Computed values

Calculations on a single Si adatom on Si(100)-(2×1), with one Cl on each dimer atom with r²SCAN+rVV10 (remark: a lower site may have been missed; the adatom is metastable, as it's lower once it enters or rearranges the surface) yield an adatom–Si bond length (shortest) at the most stable site of 2.39 Å, a vertical distance above the outermost atom of the clean surface, at the minimum-energy site of -2.21 Å, a QTAIM (Bader) charge at the minimum-energy site of 0.16 e and a size of the adatom's Hirshfeld spin moment at its lowest-energy binding site of 0.00 μB.